We ran r2SCAN+rVV10 on a single Co atom adsorbed on the Ta(110) surface at a biaxial tensile strain of 3% (remark: functionals disagree on its spin) and found that its distance to the nearest Ta atom (at the easiest hop's saddle) is 2.41 Å, its height above the clean surface's outermost atom (at the easiest hop's saddle) is 1.84 Å, its Bader charge (at the easiest hop's saddle) is -0.48 e and its magnitude of its Hirshfeld spin moment (at the easiest hop's saddle) is 1.84 μB.